Computed values

Crystal	Symmetry	Method	Root-mean-square displacement of Cu along one axis at 298 K by HSE06 [Å]	Mean frequency of Cu's vibrations by HSE06 [cm⁻¹]
Rb2Cu2TiS4	P42/mcm	harmonic phonons in HSE06 (as a correction to r²SCAN's)	0.128	115
Cu₂ScO₄	#15	harmonic phonons in HSE06 (with PBEsol+U's Born charges)	0.063	266
KCuS₂	#127	harmonic phonons in HSE06 (as a correction to r²SCAN's)	0.122	203